Simulation summary

PET-OMAD-S (machine-learned potential) predicts that chalcopyrite ZnGeAs₂ has a c44 of 47.27 GPa, a Poisson's ratio from the Hill-averaged bulk and shear moduli of 0.263, a polycrystalline longitudinal sound velocity of 4.636 km s⁻¹, a shear sound speed (polycrystalline) of 2.630 km s⁻¹ and a Debye temperature from elastic constants of 308.6 K. When ZnGeAs2 (I-42d) is measured, the transverse speed of sound is 2.73 km/s and the Debye temperature is 263 K (from elastic constants).
PET-OMat-S (machine-learned potential) predicts that MoSiC₂ in P-4m2, No. 115 has a c44 of 57.22 GPa.
PET-MAD-S 1.6 (machine-learned potential) predicts that ZnSiBi2 in P3m1 has a c44 of 16.74 GPa, a Poisson's ratio from the Hill-averaged bulk and shear moduli of 0.305, a polycrystalline longitudinal sound velocity of 3.135 km s⁻¹, a shear sound speed (polycrystalline) of 1.660 km s⁻¹ and a Debye temperature from elastic constants of 175.7 K.
PBE predicts that CaCd₂Sb₂ in P-3m1, No. 164 has a c44 of 15.34 GPa, a Poisson's ratio from the Hill-averaged bulk and shear moduli of 0.290, a polycrystalline longitudinal sound velocity of 3.369 km s⁻¹, a shear sound speed (polycrystalline) of 1.831 km s⁻¹ and a Debye temperature from elastic constants of 196.7 K.
PBEsol predicts that Pt in Fm-3m has a c44 of 87.40 GPa, a Poisson's ratio from the Hill-averaged bulk and shear moduli of 0.385, a polycrystalline longitudinal sound velocity of 4.264 km s⁻¹, a shear sound speed (polycrystalline) of 1.842 km s⁻¹ and a Debye temperature from elastic constants of 250.9 K. In the lab, Pt (Fm-3m) shows a C44 of 76.5 GPa (single crystal, 300 K), a Poisson's ratio of 0.39 (fcc, 293 K), a longitudinal speed of sound of 4.15 km/s, a transverse speed of sound of 1730 m/s, or 1.73 km/s (293 K) and a Debye temperature of 230 K (fcc).
PET-OMAD-S+D3(BJ) (machine-learned potential) gives YAl₄N₅ in I4/m, No. 87 a c44 of 146.3 GPa, a Poisson's ratio from the Hill-averaged bulk and shear moduli of 0.225, a polycrystalline longitudinal sound velocity of 9.669 km s⁻¹, a shear sound speed (polycrystalline) of 5.762 km s⁻¹ and a Debye temperature from elastic constants of 896.6 K.
PET-OMat-S+D3(BJ) (machine-learned potential) predicts that ordered MgSe₀.₂Te₀.₈ in I-4, No. 82 has a c44 of 16.31 GPa.
r2SCAN predicts that OsRhAl2 in Fm-3m has a c44 of 138.0 GPa, a Poisson's ratio from the Hill-averaged bulk and shear moduli of 0.255, a polycrystalline longitudinal sound velocity of 6.210 km s⁻¹, a shear sound speed (polycrystalline) of 3.562 km s⁻¹ and a Debye temperature from elastic constants of 497.0 K.